| Compound | Space group | System | Method | Energy relative to the unstrained cell [meV/atom] | Shear stress [GPa] |
|---|---|---|---|---|---|
| AlTeS | P2$_{1}$/c | +1.5% shear strain between [010] and [001] | PET-OMat-S (machine-learned potential) | 1.157 | 1.011 |